Compound, Symmetry, Case, Theory, Remark, Result
surface reaction SiH₂Cl₂* → SiHCl₂* + H* on the (110) face of CsCl-type RuSi with mixed Ru–Si termination and 16.5 preadsorbed Ru per nm², -, 0.97 nm² cell, rev-vdW-DF2, this method missed its lab check on clean surfaces' barriers; the surface itself rearranges; the program warned about an electronic state; no saddle was found on the path; it binds differently on the clean surface; further bonds break past the saddle, gas-referenced peak energy of the proposed pathway relative to that on the bare surface 0.74 eV
aluminium nitride, -, "Zn–Hf defect pair (Zn_Al–Hf_Al), charge +1, spin 1/2, about Cs symmetry, nucleus: N with 3 Al at 1.90 Å and 1 Zn at 2.19 Å, with the most spin", HSE, -, isotropic hyperfine parameter A_iso of ¹⁴N 16.8 MHz; ¹⁴N anisotropic hyperfine constant b (A∥ = a + 2b) 29.2 MHz; CQ(¹⁴N) 5.43 MHz; η 0.00; ∫(ρ↑ − ρ↓) dV over the atom's Voronoi cell 0.609 electrons; atomic s spin population ρs (PAW sphere) 0.014 electrons
amorphous In-Zn oxide (In:Zn = 2:1), -, "O atom (bonded to 2 In and 1 Zn; 2.95 Å from the defect) at interstitial H (charge -1; as H on metal; nearest metals In at 1.8 Å, In at 1.9 Å, Zn at 2.6 Å, In at 3.2 Å and Zn at 3.5 Å)", r²SCAN, such values missed their lab check; a learned potential made the glass; usually not the lowest form at this charge, C_Q(¹⁷O) 3.56 MHz; quadrupole asymmetry parameter η 0.59
monoclinic (P21/c) HfO2 with Y on 6.25% of the cation sites and P on 6.25% of the cation sites, -, "stress-free, one quasi-random Hf28Y2P2O64 cell", GGA-PBEsol, -, "orientationally averaged static dielectric constant, clamped cell 17.9; smallest eigenvalue of the static εr tensor at zero strain change 15.1; intermediate principal value of the clamped static dielectric tensor 17.4; largest principal static dielectric constant at fixed strain 21.1"
glassy SrTiO₃, -, "reaction Sr-O + HCl → Sr-Cl + H-O of one molecule with one Sr-O bond, at one 2.44 Å bond picked for a low product, with the attacked Sr bonded to 7 O, and the leaving O to 1 Ti and 3 Sr at angles of 100°, 105° and 111° to the bond", r2SCAN+rVV10, this method missed its lab check on reaction energies; a learned potential made the glass; other bonds change too; the search is unsure in glasses with a metal; the molecule splits at another bond first; the attacked bond doesn't fully break, "energy change on reaction, starting from the free gas and the gas-free glass (negative when favoured) -2.09 eV"
bond scission in SiH₂I₂* yielding SiHI₂* + H* on Si-terminated NiSi₂(111) after adsorption of an additional 15.6 Si atoms nm⁻², -, 1.15 nm² cell, RPBE//rev-vdW-DF2, "a lower path, on which other bonds change too, may exist; only an estimate, as no saddle converged; the reactant is unbound in this method, so this means little", Ea from the adsorbed reactant 0.71 eV
"amorphous mixed oxide of indium, gallium and zinc in the atomic proportions 1:3:2", -, "Zn atom (bonded to 4 O; 2.59 Å from the defect) at interstitial H (charge -1; as H on metal; nearest metals Ga at 1.8 Å, In at 2.1 Å, Ga at 2.5 Å, Zn at 2.6 Å and Ga at 2.6 Å)", LAK on r2SCAN geometries, such values missed their lab check; a learned potential made the glass; usually not the lowest form at this charge, ⁶⁷Zn C_Q 14.9 MHz
initially bare anatase TiO₂(001) surface at an adsorbed HBr coverage of 5.5 nm⁻², -, 1.28 nm² cell, r2SCAN+rVV10, "a rebuilt layer, which a real surface needn't reach; the starting surface has a lower form", "q_H from Bader charge analysis, averaged over added H with 1 O in the first coordination shell 0.62 e; mean H-O bond length for added H bonded to 1 O 0.984 angstrom"
amorphous oxide of In and Ga in the atomic ratio 1:1, -, "O atom (bonded to 1 In and 2 Ga; 3.96 Å from the defect) at an O vacancy (charge 0; the missing O was bonded to 3 In and 1 Ga; nearest metals In at 1.7 Å, In at 2.0 Å, In at 2.4 Å, Ga at 2.4 Å and Ga at 3.4 Å)", r²SCAN, not checked against measurements; a learned potential made the glass; with the core hole its sign may differ, "O 1s binding energy shift without final-state effects, relative to the O average in the defect-free film -0.27 eV; defect-induced initial-state shift in the O 1s binding energy of the same atom 0.02 eV"
amorphous Ga2O3, -, "O atom (neighbours Ga at 1.86 Å (which has 5 O), Ga at 1.88 Å (4 O), Ga at 2.01 Å (4 O); 2.1 Å from the defect) at an O vacancy (charge +2; the missing O was bonded to 3 Ga; nearest metals Ga at 1.9 Å, Ga at 2.2 Å, Ga at 2.9 Å, Ga at 3.0 Å and Ga at 3.2 Å)", LAK on r2SCAN geometries, such values missed their lab check; a learned potential made the glass; includes a lasting rearrangement of the glass, C_Q(¹⁷O) 4.97 MHz; quadrupole asymmetry parameter η 0.50
"thermal ALD of Co on Co(0001) from Co(CH2CHCH2)(CO)3, then O3", -, "doses: 10 Pa for 2 s then 100 Pa for 10 s, with 5 s purges", a mean-field microkinetic model on RPBE//rev-vdW-DF2 (worse than guessing on published processes), "this model missed its lab check; the growth of metal is probably false, as such processes give oxides; the model has no sink for the precursor's carbon, so any that stays limits growth; saturation is unsure, as dense layers rebuild the surface; no growth of Co, with solid Co3O4 favoured; that may be false, as this functional puts deposition too far uphill", net growth per cycle of cobalt at a deposition temperature of 100 °C 0.00 atoms/nm²
"(2×2)-O/Ru(0001), 0.25 ML in hcp hollow sites", -, "band of the symmetric N-C stretch of CH3 bonded to N (one mode per cell) at the reacting site after the step SiMe3(NMe2) → SiMe3* + NMe2*, 1.0 nm² cell", GGA-PBEsol, not checked against measurements; the product may have lower forms, infrared intensity per cell for polarization perpendicular to the surface 4.4 km/mol
an extra Y atom in amorphous Ta2O5, -, "charge +3, mean over cells' lowest sites", r²SCAN, this method missed its lab check; a learned potential made the glass, nearest-neighbor distance of Y 2.20 angstrom
(100)-oriented freestanding β-Ga₂O₃ (C2/m) film 6 cation layers thick, -, "indexed on a 12.2 × 3.0 × 5.8 Å cell, 2×1 cell, bare, doped with 2 Zn for Ga and 1 O vacancy per 35 Å² cell, dopants in the second cation layer", one-shot HSE06 on r2SCAN+rVV10 orbitals and geometries, not checked against measurements; the k-mesh can miss a band edge, IP (surface near the dopants) 8.07 eV; ionisation potential of the surface furthest from the dopants 8.16 eV; dopant-side electron affinity 4.26 eV; surface electron affinity on the side of the slab furthest from the dopant atoms 4.35 eV; theoretical band gap (counting any surface states) 3.81 eV
Si dangling bond (backed by three Si) with added NH2 near the interface of SiO2 on Si0.75Ge0.25(001) strained to Si, -, 0.8 Å into the Si0.75Ge0.25 from interface 2, HSE, "one site in one model; the site was built around H, so may be tight; a lower structure may be missing; its depth differs with its charge; not checked against measurements", "E_pass with N₂ and H₂ molecules, EF at midgap of Si₀.₇₅Ge₀.₂₅, negative means exothermic -1.95 eV; ΔEr of passivation by NH₃ releasing 1/2 H₂ (ΔEr < 0 exothermic), EF = midgap of Si₀.₇₅Ge₀.₂₅ -0.84 eV"
zinc-blende GaAs, F-43m, "Be on Ga's site next to a vacancy of As, charge +1, spin 1/2, about Cs symmetry, nucleus: As with 4 Ga at 2.45 to 2.47 Å, 2.45 Å from the atom with the most spin", r2SCAN on HSE06 geometries, this charge is never the stable one; the isotropic part lacks core polarization; in a test radical the isotropic part was over 25% off the all-electron value, ⁷⁵As isotropic hyperfine coupling constant a_iso 47.4 MHz; axial hyperfine interaction parameter b for ⁷⁵As (where A∥ = a + 2b) 16.1 MHz
gallium mononitride, -, "B–Al defect pair (B_Ga–Al_Ga), charge +1, spin 1/2, about Cs symmetry", DD-PBE0 on HSE06 geometries, -, total spin population on the Al atoms 0.00 electrons; total spin population on the B atoms 0.00 electrons; total spin population on the Ga atoms -0.01 electrons; total spin population on the N atoms 1.00 electrons
homogeneous gas-phase silylation step MoCl₄ + Si₂Cl₆ → Mo(SiCl₃)Cl₃ + SiCl₄, -, -, ωB97X-D3(BJ), -, "triplet-path activation entropy from the free reactants (298 K, 1 bar) -197.0 J/(mol K); ZPE correction to ΔH‡ (triplet surface, relative to separated reactants) 3.3 kJ mol⁻¹"
non-crystalline InGaZnO₄ formed by cooling at 270 kelvin per picosecond, -, "O atom (neighbours Zn at 1.97 Å (which has 4 O), Zn at 1.99 Å (4 O), In at 2.16 Å (4 O), Zn at 2.24 Å (4 O); 4.4 Å from the defect) at an O vacancy holding one H (charge 0; as H on metal; the missing O was bonded to 1 In and 2 Ga; nearest metals Ga at 1.7 Å, Ga at 1.7 Å, Zn at 2.9 Å, In at 3.4 Å and Zn at 3.5 Å)", r²SCAN, not checked against measurements; a learned potential made the glass; this form is never the stable one in HSE06, isotropic ¹⁷O hyperfine constant a_iso -70.0 MHz; oxygen-17 principal hyperfine parameter A of smallest magnitude -52.0 MHz; principal value of A(¹⁷O) with the second-largest magnitude -52.0 MHz; largest-magnitude principal value of the ¹⁷O hyperfine tensor -106 MHz
hexagonal niobium(III) nitride, P6̄m2, "vacancy-mediated migration of Ge, on N's site, paired with a vacancy of N, rich limits set by the pure elements or spontaneous vacancies, ignoring other compounds", PBEsol on r2SCAN geometries, the same calculation in r2SCAN missed its lab check; a structure wasn't relaxed in its final electronic state; diffusion in real samples may be far faster, "activation energy of diffusion with equilibrium vacancies, Nb-rich 5.18 eV; activation energy of diffusion with equilibrium vacancies, N-rich 7.84 eV"
the reaction CO2* → CO* + O* on Mo(321) precovered with 9.0 CO per nm², -, 1.11 nm² cell, r2SCAN+rVV10//rev-vdW-DF2, "the same calculation in rev-vdW-DF2 missed its lab check on clean surfaces' barriers; the layer rearranges into a higher form than its reference, and a lower one may exist; the layer has a lower arrangement that the search missed; the barrier may be far too high, as the path may not begin at the reactant's lowest pose; the search may have missed a lower arrangement of the layer", Ea from the adsorbed reactant 0.66 eV
B-diniobium pentoxide, C2/c, interstitial Co atom (Coᵢ), r²SCAN, a lower state may be missing, "m_loc(Co), q = +7, PAW-sphere projection 1.28 Bohr magnetons; m_loc(Co), q = +5, PAW-sphere projection 1.13 Bohr magnetons; m_loc(Co), q = +4, PAW-sphere projection 0.74 Bohr magnetons; m_loc(Co), q = +2, PAW-sphere projection 2.58 Bohr magnetons; m_loc(Co), q = +1, PAW-sphere projection 2.06 Bohr magnetons"
reaction SiCl* → Cl* + Si* on Si-terminated NbSi2(10-12) precovered with 3.9 N per nm², -, 1.53 nm² cell, harmonic transition-state theory on r2SCAN+rVV10//rev-vdW-DF2, the same calculation in rev-vdW-DF2 missed its lab check on clean surfaces' barriers; the surface itself rearranges; the layer has a lower arrangement that the search missed; the search may have missed a lower arrangement of the layer, lg(k_fwd/s⁻¹) at 200 °C 6.1; lg(k_fwd/s⁻¹) at 300 °C 7.2; lg(k_fwd/s⁻¹) at 400 °C 8.0
Ga vacancy near the pseudomorphic Al₀.₂₅Ga₀.₇₅N/GaN(0001) interface, -, "3.6 Å into the GaN from interface 1, the Ga face, (0001), of GaN against Al0.25Ga0.75N, at a site bonded to 4 N", HSE, one site in one model; the defect moves or rebonds away from this site; this method missed its lab check; includes rebonding, "mass-weighted atomic displacement on charge capture or emission, ΔQ (+3/0) 11.7 amu^½ Å"
an O vacancy with added N near the interface of amorphous HfO2 on amorphous SiO2, -, 5.5 Å into the amorphous HfO2 from interface 1, r²SCAN, one site in one model; a metastable level in HSE06; the same calculation in HSE06 missed its lab check, "trap energy ET − EV for the +1/0 transition, with respect to the a-HfO₂ valence band 1.03 eV"
Si substituting for Sc at the coincidence interface of Al3Sc(111) with Si-terminated 3C-SiC(111), -, "one solute atom per 1.16 nm², matched at 4:13 surface cells, rotated by 13.9°, SiC strained by 4.1% and 4.1%", r²SCAN, "not checked against measurements; an idealized interface, with no sites tried inside the SiC; the conductor would break within itself first; includes a transfer of charge that parted faces wouldn't have", "bulk-to-surface segregation energy (substitutional in Al₃Sc to the SiC fracture face, negative when the surface is preferred) -1.59 eV"
amorphous In-Ga-Zn oxide (In:Ga:Zn = 2:1:3), -, "O atom (bonded to 1 In, 1 Ga and 2 Zn; to 1 Ga and 2 Zn without the defect; 3.08 Å from the defect) at an O vacancy (charge 0; the missing O was bonded to 1 Ga and 2 Zn; nearest metals Ga at 1.4 Å, Zn at 1.5 Å, Zn at 2.1 Å, Zn at 3.1 Å and In at 3.5 Å)", LAK on r2SCAN geometries, such values missed their lab check; a learned potential made the glass, C_Q(¹⁷O) 3.31 MHz
low quartz (silicon(IV) oxide), -, "H–C defect pair (Hᵢ–C_Si), net spin 0 μB at charge +1 and 1 μB at charge 0, in a metastable form at charge 0", DD-r2SCAN, "one charge is never the lowest (negative U); one vibration describes it poorly; other motions may carry the capture; such barriers missed their lab check, and real ones can be far lower", electron capture barrier from Marcus theory (initial charge state +1) 0.16 eV
cubic nickel monoaluminide, Pm3̄m, "in tension along [210], other stresses relaxed", r²SCAN, -, minimum eigenvalue of the acoustic tensor at 22.5% tensile strain 28.9 GPa; minimum eigenvalue of the acoustic tensor at 27.5% tensile strain 10.5 GPa
"amorphous SiBCN (hydrogen content 8 at.%, cell composition Si₂₈B₂₄N₅₄C₈H₁₀)", -, "reaction B-C + HBr → B-Br + H-C of one molecule with one B-C bond, at one 1.61 Å bond picked for a low transition state and for a low product, with the attacked B bonded to 2 N and 1 C, and the leaving C to 4 B at angles of 109°, 111° and 118° to the bond", rev-vdW-DF2 on r2SCAN+rVV10 geometries, "barely checked against measurements; the glass is a bond-switching model; this glass's gap and easiest reactions may be those of defects; probably about 0.2 eV too low, to judge by coupled cluster on molecules", TS energy (relative to the isolated molecule and bare glass) 1.38 eV; activation energy Ea from the lowest-energy pre-reaction state at the bond 2.15 eV
ferroelectric LiTaO3, R3c, "Fe on Li's site, with the pure elements as reservoirs", r2SCAN with HSE06 band edges, not checked against measurements, defect formation energy with EF halfway between the VBM and CBM 1.17 eV; stable charge state q at midgap EF 2 e
Al(acac)Cl adsorbed on Al/Cu-terminated θ-CuAl2(101), -, acac: acetylacetonate, rev-vdW-DF2, -, net charge of the adsorbed species by Bader analysis -1.05 e; ΔΦ upon adsorption (1 adsorbate per 1.41 nm²) -0.09 eV; highest harmonic wavenumber of the adsorbate 3063 cm⁻¹